DFT results

wurtzite GaN (space group #186), defect pair of As substituting for N and an interstitial Li atom, charge +1, atom: As with 4 Ga at 2.26 to 2.28 Å and 1 Li at 2.56 Å, part of the defect by r²SCAN -> ground-state Bader charge of As -0.99 e
IrSi (space group #62), vacancy-mediated migration of Bi, replacing silicon, paired with a silicon vacancy, b the shortest and c the longest axis by RPBE on r²SCAN geometries (remark: not checked against measurements; an upper bound; activation energies built on it missed their lab check) -> activation energy for migration in the [010] direction 1.49 eV, E<sub>m</sub> (3D), upper bound 3.08 eV, E<sub>saddle</sub>,max (solute hops) − E<sub>min</sub> (solute–vacancy pair) 0.97 eV
Ge(100)-(2×1)-H with H–Ge–Ge–H dimers, after uptake of 18.8 O per nm², reaction H2O(g) → O(surface) + H2(g), 1.28 nm² supercell by RPA@PBEsol//r²SCAN+rVV10 (remark: r2SCAN+rVV10 missed its lab check on metals; a rebuilt layer, which a real surface needn't reach) -> average ΔE of reaction over the coverage range from zero to the present coverage -0.20 eV
amorphous Ga-Zn-O with Ga:Zn = 1:5, O atom (bonded to 1 Ga and 2 Zn; 2.92 Å from the defect) at interstitial H (charge -1; as H on metal; nearest metals Zn at 1.6 Å, Zn at 1.7 Å, Ga at 3.3 Å, Zn at 3.4 Å and Zn at 3.5 Å) by r²SCAN (remark: not checked against measurements; a learned potential made the glass; usually not the lowest form at this charge; includes a lasting rearrangement of the glass; without the cell's charged background, about 0.2 eV higher per unit of positive charge; with the core hole its sign may differ) -> O 1s binding energy shift without final-state effects, relative to the O average in the defect-free film -0.45 eV, change in the atom's initial-state O 1s binding energy on introducing the defect -0.20 eV
monoclinic HfO2 (space group P21/c), Os on Hf's site, charge +1, spin 3/2, about C1 symmetry, nucleus: Os with 6 O at 1.89 to 2.05 Å, part of the defect and with the most spin by PBEsol on HSE06 geometries -> Voronoi spin population of the atom 1.921 electrons
clean (10-10)-oriented AlN surface, reaction N2H4(g) → N2H3* + H* (dissociative adsorption; N2H3 goes to the Al atom and H to the N atom) at two top atoms that face each other across a trough (bare Al and bare N), cell area 1.23 nm² by r²SCAN+rVV10 (remark: this method missed its lab check on barriers) -> E(TS) − E(adsorbed reactants) 0.07 eV, energy of the activated complex with the isolated reactants taken as zero -2.70 eV, barrier ΔE‡ to the back reaction 0.68 eV
the reaction CCHCHCHCO* → CCHCHCHC* + O* on Ir(100) by RPBE//rev-vdW-DF2 -> E<sub>TS</sub> − E<sub>IS</sub>, with the adsorbed reactant as initial state 0.71 eV
gas-phase ion-pair formation e⁻ + ZnMe(NMe2) → ZnMe⁻ + NMe2⁺ (rearranged) + e⁻ by B2GP-PLYP-D3(BJ)//ωB97X-D3(BJ) (remark: not checked against measurements) -> 0 K thermochemical limit for the reaction 7.94 eV
β-Si<sub>3</sub>N<sub>4</sub> (space group #176), defect pair of a N-site vacancy and an interstitial H atom, N site, CN = 3 (Si), d<sub>avg</sub> = 1.73 Å, M = 0 μB (q = +2), 1 μB (q = +1) by HISS (remark: one charge is never the lowest (negative U); other motions may carry the capture; one vibration describes it poorly; such barriers missed their lab check, and real ones can be far lower) -> non-radiative electron-capture barrier by Marcus theory, starting from charge state +2 0.62 eV
NbN (space group #187), dissolved Ca, rich limits from the elemental reference phases or the onset of spontaneous vacancy formation, neglecting secondary compound phases by PBEsol on r²SCAN geometries (remark: the same calculation in r2SCAN missed its lab check; a structure wasn't relaxed in its final electronic state; this route is in doubt) -> Q (V_Nb mechanism, equilibrium, Nb-rich, from the most stable site) 6.12 eV, activation energy for Nb-vacancy-mediated diffusion at equilibrium under N-rich conditions, referenced to the most stable site 3.46 eV
P42/nmc tetragonal HfO<sub>2</sub> containing 3.12% calcium and 6.25% tantalum on the metal sites, σ = 0, single SQS configuration, Hf<sub>29</sub>Ta<sub>2</sub>CaO<sub>64</sub> by GGA-PBEsol (remark: not checked against measurements; the tetragonal cell is distorted, and is tetragonal only on average) -> shortest lattice parameter of the pseudocubic cell 5.075 Å, pseudocubic lattice parameter b<sub>pc</sub>, with a<sub>pc</sub> ≤ b<sub>pc</sub> ≤ c<sub>pc</sub> 5.080 Å, longest pseudocubic axis 5.127 Å
amorphous multicomponent oxide with In, Ga and Zn cations in a mole ratio of 1:1:2, In atom (bonded to 5 O at 2.08 to 2.23 Å), defect-free, melt-quenched sample 8 by r²SCAN with semicore states (remark: such values missed their lab check, which had only other elements; a learned potential made the glass) -> C_Q(¹¹⁵In) -247 MHz
the reaction Al(N(CH3)2)(Cp)* → Al(Cp)* + N(CH3)2* on Al/Ru-terminated RuAl(110) by harmonic transition-state theory on optB88-vdW//rev-vdW-DF2 (remark: the same calculation in rev-vdW-DF2 missed its lab check on barriers; an adsorbate's ring lies on the surface, and has nearly left its metal; the saddle has no imaginary mode on a rigid slab; a much lower path may exist) -> log10 k<sub>fwd</sub> (s⁻¹) at 200 °C 2.1, log10 k<sub>fwd</sub> (s⁻¹) at 300 °C 4.1, log10 k<sub>fwd</sub> (s⁻¹) at 400 °C 5.4, common logarithm of the rate constant of the back reaction in s⁻¹ per site, at 300 °C and unit coverages 9.0
amorphous In-Ga oxide (In:Ga = 3:1), In atom (with a share of the trapped electrons; neighbours O at 2.06, 2.10, 2.24 and 2.32 Å; nearest metal In at 2.66 Å; 5.21 Å from the defect) at interstitial H (charge -1; as a hydroxyl; nearest metals In at 2.5 Å, In at 2.5 Å, In at 2.8 Å, In at 3.0 Å and In at 3.3 Å) by r²SCAN (remark: such values missed their lab check, which had only other elements; a learned potential made the glass; it may ionize in a larger cell; metals trap two of the electrons, and in HSE06 such forms are almost never as stable as charge +1; includes a lasting rearrangement of the glass) -> C_Q(¹¹⁵In) 190 MHz, asymmetry parameter of the nuclear quadrupole interaction 0.50
Se-doped GaP (F-43m, 7.7×10²⁰ cm⁻³, 3.12% of P sites substituted), neutral dopants in a periodic supercell, undoped r2SCAN lattice parameters, without SOC by TASK on r²SCAN geometries (remark: the same calculation in HSE06 missed its lab check; the sampled k-points may miss some valleys) -> ε<sub>F</sub> − ε<sub>v</sub> 2.588 eV, electron Drude effective mass 0.402 m₀, intraband plasma frequency 1.63 eV
bismuth at the coincidence-lattice interface between the (110) face of Mo and the (0001) face of Ru, one solute atom per 1.05 nm², with Ru strained 3% and 0.9% to fit a 15:16 surface-cell match at 24.7° rotation by RPBE (remark: the same calculation in r2SCAN missed its lab check; an idealized interface, with no sites tried inside the Ru) -> free-surface minus interface segregation energy per solute atom (Rice-Wang, negative = embrittling), with the solute on the Mo fracture surface -3.28 eV
CH<sub>3</sub>CH<sub>2</sub>O on CH<sub>2</sub>CHCHCH<sub>2</sub>-precovered Mo(110) (1.8 CH<sub>2</sub>CHCHCH<sub>2</sub>/nm²), supercell area of 1.12 nm² by rev-vdW-DF2 (remark: the layer has a lower arrangement that the search missed) -> Bader net charge Q<sub>ads</sub> -0.65 e, Δφ on adsorption -0.36 eV, highest harmonic wavenumber of the adsorbate 3004 cm-1
aqueous SiF<sub>3</sub>-OSiH<sub>3</sub> + H<sub>2</sub>F<sub>3</sub>⁻ reaction (Si–O cleavage, SiO<sub>2</sub> cluster model), 3 extra explicit H2O, [etchant] = 1 M, associative pathway by r²SCAN-D4/SMD//B3LYP-D4 (remark: this method missed its lab check) -> Gibbs free energy change from the free reactants to the second transition state (formation of the Si–F bond and 4 hydrogen transfers) at 25 °C -1.0 kJ/mol, Gibbs free energy change from the isolated reactants to transition state 3 (silicon–oxygen bond scission) at 25 °C -20.4 kJ/mol
amorphous Ga2O3, O atom (neighbours Ga at 1.86 Å (which has 4 O), Ga at 1.91 Å (4 O), Ga at 2.06 Å (4 O); 5.71 Å from the defect) at an O vacancy holding one H (charge 0; as H on metal; the missing O was bonded to 3 Ga; nearest metals Ga at 1.5 Å, Ga at 2.0 Å, Ga at 3.0 Å, Ga at 3.2 Å and Ga at 3.3 Å) by r²SCAN (remark: a learned potential made the glass; this form is never the stable one in HSE06) -> local s spin magnetization inside the PAW sphere 0.020 electrons, p-electron spin moment of the atom within its PAW sphere 0.064 electrons
(V_O + N) near the interface of β-Ga<sub>2</sub>O<sub>3</sub>(-201) with overlying amorphous Al<sub>2</sub>O<sub>3</sub>, depth in a-Al<sub>2</sub>O<sub>3</sub> = 0.7 Å, relative to interface 2 by HSE (remark: one site in one model; a metastable level; the defect moves or rebonds away from this site; includes a wider rearrangement of the stack; this method missed its lab check) -> (+3/+2) charge transition level above the VBM of β-Ga<sub>2</sub>O<sub>3</sub> 1.81 eV
OH-terminated α-cristobalite SiO<sub>2</sub>(101), 4.9 single SiOH/nm², reaction O-Mn(C5H5)* + NH3 → O-Mn(NH2)* + CpH (co-reactant's ligand exchange; following O-H* + MnCp2 → O-Mn(C5H5)* + CpH; the grafted Mn is bonded to one O and one OH of the surface), 1.63 nm² supercell by ωB97M-V//r²SCAN+rVV10 (remark: not checked against measurements; the reference surface isn't in its lowest form) -> pre-reaction adsorption energy, negative when bound -1.03 eV, E(separated products) − E(separated reactants) 0.58 eV, energy of reaction from isolated reactants to adsorbed products, before any product desorbs -0.07 eV, E<sub>des</sub> (product) 0.65 eV
monoclinic ZrO<sub>2</sub> (space group #14), defect pair of N substituting for O and N substituting for O, +3 charge state, spin-1/2, at O sites with 3 and 3 Zr neighbors at average distances of 2.09 and 2.09 Å respectively, near-C1 symmetry by r²SCAN on HSE06 geometries -> N↑ − N↓ summed over all N atoms 0.76 electrons, N↑ − N↓ summed over all O atoms 0.12 electrons, N↑ − N↓ summed over all Zr atoms 0.12 electrons
Aurivillius-phase SrBi<sub>2</sub>Ta<sub>2</sub>O<sub>9</sub> (space group #36), Cr substituting for Ta by r²SCAN -> closest chromium–oxygen distance, charge state +1 1.66 Å, Cr dopant offset from the lattice site at q = +1 0.19 Å, closest chromium–oxygen distance, charge state -2 1.96 Å, Cr dopant offset from the lattice site at q = -2 0.08 Å
amorphous InGaZnO4 with 6.9 OH per nm², surface Ga atom (bonded to 3 O, and to N of the adsorbate; 1.0 Å below the adsorbate-free surface's top heavy atom) beside the adsorbed product of the step O-Ta(NMe2)4* + H2O → O-Ta(NMe2)3(OH)* + HNMe2 (earlier: Ta(NMe2)5 binds at O-H and loses NMe2 as HNMe2), coverage 0.86 per nm² by HSE06 ΔSCF on r²SCAN+rVV10 geometries (remark: its lab check passed, but had no case like this; one small patch, and a learned potential made the glass; the surface is metastable, as it has a lower form; its calibration, in a metal, may not carry over; the product may have lower forms) -> Ga 2p3/2 binding energy (referenced to the vacuum level of the adsorbate-free surface, calibrated to one measured line) 1122.06 eV